First-principles data

[HSE] monoclinic As2Se3 in P21/c, interstitial Cu: nearest-neighbour Cu–Se distance, charge state +1 = 2.40 Å, nearest-neighbour Cu–As distance, charge state -1 = 2.35 Å